Simulation summary

monoclinic PaBa2Sb3 (space group C2/m) | r2SCAN+rVV10 | electric field gradient Vzz at Pa: 1.94 ×10²¹ V/m² | EFG asymmetry parameter η at the Pa site: 0.39
orthorhombic CuYSrSi3 (space group Fmmm) | DFT (r2SCAN) | imaginary part of the dielectric constant due to interband transitions at 0.5 eV: 14 | imaginary part of the dielectric constant due to interband transitions at 0.75 eV: 12 | imaginary part of the dielectric constant due to interband transitions at 1 eV: 17 | imaginary part of the dielectric constant due to interband transitions at 1.25 eV: 10 | imaginary part of the dielectric constant due to interband transitions at 1.5 eV: 15 | imaginary part of the dielectric constant due to interband transitions at 2 eV: 15
hexagonal AuCaP (space group P63/mmc) | DFT (r2SCAN) | imaginary part of the dielectric constant due to interband transitions at 3 eV: 13 | imaginary part of the dielectric constant due to interband transitions at 5 eV: 7.5
monoclinic Nb3La2Si4 (space group P21/c) | DFT (r2SCAN) | shear modulus μ: 81.3 GPa | Young's modulus of elasticity: 200 GPa | transverse contraction ratio: 0.23 | mass density: 6.31 g/cm³ | bulk modulus B: 123 GPa | universal anisotropy factor AU: 0.06